{"formula": "C–Sc pair (neutral atoms, isolated)", "case": "lowest state identified, atoms colliding head-on, vs. initial relative kinetic energy", "xc": "scalar-relativistic MP2", "remark": "not checked against measurements", "distance of closest approach (at 1000 eV) [Å]": 0.3238, "distance of closest approach (at 3000 eV) [Å]": 0.1955}
{"formula": "gas-phase ion-pair formation e⁻ + SiMe2(OH) → SiMe(OH)⁺ + CH3⁻ + e⁻", "xc": "CCSD(T)//ωB97X-D3(BJ)", "remark": "not checked against measurements", "thermochemical threshold energy at 0 K [eV]": 10.37}
{"formula": "gaseous SiEtCl2", "case": "name: dichloro(ethyl)silicon", "xc": "PBE0-D3(BJ)//ωB97X-D3(BJ)", "remark": "not checked against measurements", "vertical ionization energy [eV]": 8.33, "adiabatic ionization energy [eV]": 7.21, "vertical electron affinity [eV]": 1.18, "anion vertical detachment energy [eV]": 2.76}
{"formula": "bare α-quartz SiO2(0001), closed by siloxane bridges", "case": "band of the antisymmetric Hf-N stretch of N bonded to two C and Hf (mixed with the rock of CH3 bonded to C; skeletal bend at N bonded to two C and Hf; 2 modes per cell) at the reacting site after the step Hf(NEtMe)4 → Hf(NEtMe)3* + NEtMe*, 1.4 nm² supercell", "xc": "r2SCAN+rVV10", "remark": "such values missed their lab check in r2SCAN+rVV10; the product may have lower forms", "harmonic wavenumber (intensity-weighted mean) [cm-1]": 564, "harmonic wavenumber with D in place of H [cm-1]": 489}
{"formula": "gaseous MeOH⁺", "case": "doublet, cation of: methanol", "xc": "ωB97X-D3(BJ)", "Hirshfeld charge on the CH3 group [e]": 0.59, "Hirshfeld charge on the OH group [e]": 0.41, "Hirshfeld spin population on the CH3 group": 0.39, "Hirshfeld spin population on the OH group": 0.61}
{"formula": "F–Lu pair (neutral atoms, isolated)", "case": "state: lowest found, energy reference: free atoms", "xc": "scalar-relativistic r2SCAN", "remark": "not checked against measurements", "interaction energy (1.1 Å apart) [eV]": 30.53, "interaction energy (1.2 Å apart) [eV]": 16.07, "interaction energy (1.3 Å apart) [eV]": 6.710, "interaction energy (1.4 Å apart) [eV]": 0.678, "interaction energy (1.5 Å apart) [eV]": -3.095, "interaction energy (1.6 Å apart) [eV]": -5.341}
{"formula": "InH2 + H⁺ + 2e⁻ channel in the electron ionization of gas-phase InH3", "xc": "r2SCAN-D4//ωB97X-D3(BJ)", "remark": "not checked against measurements", "thermochemical threshold energy at 0 K [eV]": 16.53}
{"formula": "zincite (zinc monoxide)", "case": "Va(Zn)-H(i) pair, charge +1, spin 1, about Cs symmetry, nucleus: Zn with 4 O at 1.94 to 2.01 Å, 2.01 Å from the atom with the most spin, mean of 2 alike, the lower in isotropic coupling's size of 2 such", "xc": "DD-PBE0 on HSE06 geometries", "remark": "the isotropic part lacks core polarization", "isotropic ⁶⁷Zn hyperfine coupling a [MHz]": -9.54, "axial ⁶⁷Zn hyperfine coupling b (A∥ = a + 2b) [MHz]": -0.96}
{"formula": "(10-14) NiCl2 with one additional NiCl2 unit", "case": "reaction Ni* + 2 Cl* + CO(g) → NiCl2(CO)(g) at the added Ni atom (originally bonded to 4 Cl), surface unit cell of 1.44 nm²", "xc": "HSE06-D3(BJ)//r2SCAN+rVV10", "remark": "not checked against measurements; another spin state is close in energy", "overall reaction energy per atom removed [eV]": 0.90}
{"formula": "CH3CH2I adsorbed on (CH3)3CN-precovered Mo(110) with 2.9 (CH3)3CN per nm²", "case": "1.75 nm² surface supercell", "xc": "optB88-vdW//rev-vdW-DF2", "remark": "the same calculation in rev-vdW-DF2 missed its lab check on clean surfaces; the clean surface's cell may differ in width", "change in adsorption energy from the clean surface (positive if weaker) [eV]": 0.37}
{"formula": "aluminum substituted on the zirconium site at the 180° domain wall on (100) in ferroelectric Pca2_1 ZrO2", "case": "with the tetragonal pattern reversed and the polar layers in register, charge -1, defect at (0, 0, 0) of the non-polar parent's cell, one defect per 51 Å² of wall", "xc": "HSE06 on r2SCAN+rVV10 geometries", "remark": "not checked against measurements; the wall slides freely from some places; the wall is held partway through a step, so it depends on the defects' spacing; uncorrected for its images' field, which can attract the wall", "binding energy to the wall (positive if they attract) [eV]": 0.219}
{"formula": "rock salt AlN with Mg on 8.33% of the cation sites and Ti on 8.33% of the cation sites", "case": "stress-free, one quasi-random Al40Mg4Ti4N48 cell", "xc": "r2SCAN+rVV10", "remark": "not checked against measurements", "lattice constant a [Å]": 4.077}
{"formula": "gas-phase reaction Mo(cyclo[CH2CHCHCHCHCHCH])(CO)2 + Si(OH)2(OSiH3)2 → MoH(cyclo[CH2CHCHCHCHCHCH])(OSi(OH)(OSiH3)2)(CO)2", "case": "second reactant: a molecular model of a geminal silanol; surface modeled: silica", "xc": "transition-state theory with Eckart tunneling on ωB97M-V//ωB97X-D3(BJ)", "remark": "not checked against measurements; overstated, as the saddle lies below the reactants", "log10 of the rate constant in cm³ molecule⁻¹ s⁻¹ (100 °C, high-pressure limit)": -16.4, "log10 of the rate constant in cm³ molecule⁻¹ s⁻¹ (200 °C, high-pressure limit)": -16.5, "log10 of the rate constant in cm³ molecule⁻¹ s⁻¹ (300 °C, high-pressure limit)": -16.6, "log10 of the rate constant in cm³ molecule⁻¹ s⁻¹ (400 °C, high-pressure limit)": -16.6}
{"formula": "4H-carborundum", "sg": "P63mc, #186", "case": "Se(C), 4H structure, h site of the C sublattice, defect charge +2, 1 × 10^20 defects per cm³, scattering by free carriers omitted, mean over directions", "xc": "PBEsol (partly with r2SCAN force constants) + T-matrix and Boltzmann transport", "remark": "the same calculation in r2SCAN missed its lab check on dopants that give free carriers", "lattice thermal conductivity at 300 K (with only the defect's mass change) [W/(m K)]": 183}
{"formula": "elementary step CCHCH2CHCCH2CH2CO* + * → CCHCH2CHCCHCH2CO* + H* on Ir(111)", "xc": "optB88-vdW//rev-vdW-DF2", "remark": "the same calculation in rev-vdW-DF2 missed its lab check", "activation barrier from the adsorbed reactant [eV]": 1.07}
{"formula": "elementary step Al(CH3CH(CH2)CH3)2* + TiBr4* → Al(CH3CH(CH2)CH3)2Br* + TiBr3* over Al3Ti(110) with Al termination", "xc": "RPBE//rev-vdW-DF2", "remark": "this method puts whole depositions too far uphill; the program warned about an electronic state", "reaction energy (each species adsorbed separately) [eV]": 0.27}
{"formula": "gaseous CFCl", "case": "name: chlorofluoromethylene", "xc": "ωB97M-V without VV10//ωB97X-D3(BJ)", "dipole moment [D]": 0.80, "mean static electronic polarizability [Å³]": 4.51}
{"formula": "4-atom Rh cluster on a free-standing MoS2 monolayer with 1/16 of the top-layer S atoms removed", "case": "minimum-energy configuration found, non-reacted with the surface", "xc": "HSE06+D3(BJ)//r2SCAN+rVV10", "remark": "the same calculation in r2SCAN+rVV10 missed its lab check; rests on an intact structure that is metastable against reacting with the surface", "binding energy per atom against free atoms (positive if bound) [eV]": 3.75}
{"formula": "wurtzite AlN alloyed with Ga at 83.3% of the cation sites", "case": "0 GPa, Ga40Al8N48 quasirandom supercell, single configuration, one polar domain", "xc": "DFT-r2SCAN", "remark": "not checked against measurements", "piezoelectric constant e33 [C/m²]": 0.81, "piezoelectric constant e31 [C/m²]": -0.43, "piezoelectric constant e15 [C/m²]": -0.30, "piezoelectric constant e31,f of a clamped film [C/m²]": -0.63}
{"formula": "tetragonal strontium titanium trioxide", "sg": "I4/mcm, #140", "case": "Va(Sr), charge -1, spin 1/2, about C1 symmetry, nucleus: O with 2 Ti at 2.08 to 2.09 Å and 2 Sr at 2.72 to 2.78 Å, with the most spin", "xc": "DFT-HSE06", "remark": "this charge is never the stable one; some of the distortion may be the host's own", "isotropic ¹⁷O hyperfine coupling a [MHz]": -46.0, "axial ¹⁷O hyperfine coupling b (A∥ = a + 2b) [MHz]": -123, "quadrupole coupling eQVzz/h of ¹⁷O [MHz]": -14.5, "field-gradient asymmetry η": 0.25, "net spin on the atom (in its Voronoi cell) [electrons]": 0.840, "net s spin on the atom (in its PAW sphere) [electrons]": 0.012}
{"formula": "perovskite SrTiO3 with 4 Ca for Sr in 8 formula units", "case": "one quasi-random cell, (110) film at 0% biaxial strain, space group Pm", "xc": "DFT-PBEsol", "remark": "not checked against measurements; for one orientation of the dopants", "mean in-plane stress (positive if tensile) [GPa]": 0.7}
{"formula": "amorphous Al2O3 (7.2 F nm⁻²)", "case": "reaction Al* + 3 F* + 2 Si(CH3)3(OCH3)(g) → Al vacancy + AlF(OCH3)2(g) + 2 SiF(CH3)3(g) at a top Al atom (originally bonded to 2 O and 2 F), surface unit cell of 1.11 nm²", "xc": "HSE06-D3(BJ)//r2SCAN+rVV10", "remark": "r2SCAN+rVV10 missed its lab check on which materials etch; one patch of a glass that a learned potential made; the surface is metastable, as it has a lower form", "overall reaction energy per atom removed [eV]": 3.15}
{"formula": "reduced-density amorphous InGaZnO4 (ρ = 5.53 g cm⁻³)", "case": "O atom (of a hydroxyl; neighbours Ga at 1.88 Å (which has 4 O), In at 2.18 Å (5 O); H at 0.988 Å; 0.99 Å from the defect) at interstitial H (charge +1; as a hydroxyl; nearest metals Ga at 2.3 Å, In at 2.8 Å, In at 2.9 Å, In at 3.2 Å and In at 3.3 Å)", "xc": "LAK with a full core hole on r2SCAN geometries", "remark": "such values missed their lab check; a learned potential made the glass", "shift of the onset of the O K-edge absorption (relative to the same atom without the defect) [eV]": 1.91, "shift of the centroid of the O K-edge absorption (relative to the same atom without the defect) [eV]": 0.97}
{"formula": "amorphous InGaZnO_x (In/Ga/Zn molar ratio 3/1/2)", "case": "O atom (neighbours Ga at 1.83 Å (which has 4 O), Zn at 2.08 Å (4 O), In at 2.18 Å (6 O), In at 2.35 Å (6 O)), defect-free quenched model 2 in its rearranged, lower-energy state, convolved with a 1 eV broadening function, energy axis calibrated on the observed ZnO peak", "xc": "LAK with a full core hole on r2SCAN geometries", "remark": "such values missed their lab check; a learned potential made the glass", "onset of the O K-edge absorption (where the cross-section reaches 0.25 Mb) [eV]": 532.22, "centroid of the O K-edge absorption (over 528 to 548 eV) [eV]": 538.15, "peak energy of the O K-edge absorption (1st of 2 peaks) [eV]": 534.6, "peak energy of the O K-edge absorption (2nd of 2 peaks) [eV]": 539.2}
{"formula": "stepped Rh(211) with one Rh atom at a depth of 2.2 Å replaced by Br", "xc": "BEEF-vdW on rescaled rev-vdW-DF2 geometries", "remark": "the same calculation in rev-vdW-DF2 missed its lab check on pure metals", "substitution energy (Br taken from gaseous HBr minus ½ H2, Rh returned to solid Rh) [eV]": 2.87, "segregation energy (from the like site 4.5 Å deep, negative if this site is favored) [eV]": -0.41}
{"formula": "gaseous GaMe2(OPh)", "xc": "PBE0-D3(BJ)", "Ga-C distance (centre to ligand) [Å]": 1.940, "Ga-O distance (centre to ligand) [Å]": 1.815, "intrinsic atomic orbital charge on the central Ga [e]": 1.05, "Bader charge on the central Ga [e]": 1.47}
{"formula": "gas-phase dissociative ionization e⁻ + AlHMe2 → AlMe2 + H⁺ + 2 e⁻", "xc": "r2SCAN-D4//ωB97X-D3(BJ)", "remark": "not checked against measurements", "thermochemical threshold energy at 0 K [eV]": 17.05}
{"formula": "gas-phase dissociative electron attachment e⁻ + Si(SiMe3)Cl2 → SiCl2⁻ + SiMe3", "xc": "B2GP-PLYP-D3(BJ)//ωB97X-D3(BJ)", "remark": "not checked against measurements", "thermochemical threshold energy at 0 K [eV]": 0.68}
{"formula": "intergranular diffusion of Ge along the Σ9 (221)[1-10] symmetric tilt boundary in fcc Al", "xc": "DFT-PBEsol", "remark": "the same calculation in r2SCAN missed its lab check", "activation energy including any defect formation (along [1-10]) [eV]": 0.67, "activation energy including any defect formation (along [11-4]) [eV]": 0.87, "activation energy in the easiest direction minus the bulk's [eV]": -0.62, "activation energy in the easiest direction minus the bulk's, plus the segregation energy [eV]": -0.85}
{"formula": "aqueous oxidation of the Ge-Ge bond of GeH(SiH3)2-GeH3 (a cluster model of SiGe) by HO2⁻", "case": "extra explicit H2O: 3, etchant: 1 mol/L, reaction type: multistep oxidation", "xc": "r2SCAN-D4/SMD//B3LYP-D4", "remark": "this method missed its lab check", "Gibbs energy of the reactant complex relative to the separated reactants (25 °C) [kJ/mol]": 22.2, "Gibbs energy of the first transition state relative to the separated reactants (Ge-O forms and Ge-Ge breaks, 25 °C) [kJ/mol]": 90.5, "Gibbs energy of the intermediate relative to the separated reactants (with the bond broken and nothing in its place, 25 °C) [kJ/mol]": 70.7, "Gibbs energy of the second transition state relative to the separated reactants (Ge-O forms and O-O breaks, 25 °C) [kJ/mol]": 83.7, "Gibbs energy of the product complex relative to the separated reactants (25 °C) [kJ/mol]": -310.1}
{"formula": "Y-doped polar orthorhombic ZrO2 (Pca2₁) with Y on 6.25% of cation sites and charge-compensating vacancies on 1.56% of O sites", "case": "(001) film, +1% epitaxial strain, one Zr30Y2O63 SQS supercell", "xc": "DFT-PBEsol", "remark": "not checked against measurements", "mean static permittivity (at fixed strain)": 27.6, "static permittivity normal to the film (at fixed strain)": 29.5, "mean optical permittivity": 5.41, "static permittivity along the long axis a (at fixed strain)": 23.1, "static permittivity along b (at fixed strain)": 30.1, "static permittivity along the polar axis c (at fixed strain)": 29.5}
{"formula": "the gas-phase dissociative ionization e⁻ + FeCp(SiH3)(CO) → Fe(SiH3)(CO) + Cp⁺ + 2 e⁻", "xc": "B2GP-PLYP-D3(BJ)//ωB97X-D3(BJ)", "remark": "not checked against measurements; spin-contaminated", "thermochemical threshold energy at 0 K [eV]": 11.54}